Computed values

WC run on cubic NaZnH3 (space group Pm-3m, No. 221) finished: density of states within about 0.4 eV of the Fermi level = 0.063 states/eV per atom
GGA-PBEsol run on orthorhombic Li9Sb2As (space group Cmcm, No. 63) finished: hole mass (harmonic mean over directions) = 0.445 m_e, energy of mixing from Li3Sb and Li3As in the P63/mmc structure = 7.477 meV/atom
TPSS run on cubic Zr6AlSn (space group Pm-3, No. 200) finished: density of states within about 0.4 eV of the Fermi level = 1.223 states/eV per atom
GGA-PBEsol run on Au (space group Fm-3m), (110) surface, 7.2 Å film finished: calculated band gap = 0.00 eV [experimental value: bulk Au (Fm-3m): band gap = 0 eV (a metal, no gap)]
PBE+D3(BJ) run on WSTe (space group R3m), sheet, 4 layers finished: mean distance to the nearest neighbour = 2.523 Å, height between the outermost atoms = 22.65 Å, mean spacing of the layers = 6.415 Å
MACE-MPA-0 (machine-learned potential) run on orthorhombic ordered CdS0.875Se0.125 (space group Cmmm, No. 65), neutral Cd vacancy (V_Cd) (site 4 of 4), supercell size: 32 atoms, reference: pure elements finished: defect formation energy = 2.15 eV
GGA-PBEsol run on tetragonal VNbO4 (space group P-421m, No. 113), neutral interstitial N (N_i), supercell size: 24 atoms, reference: pure elements finished: defect formation energy = 3.11 eV
GGA-PBE run on Ta2NbN3 (space group P-62c) finished: volume = 11.5 Å³ per atom